With r2SCAN meta-GGA, we obtain for Ba3(BO3)As in P63/mmc a G of 29.7 GPa, a Young's modulus E of 74.1 GPa, a Poisson ratio of 0.25, a density of 4.91 g/cc, a bulk modulus of 46.4 GPa and a universal anisotropy index A^U of 0.43.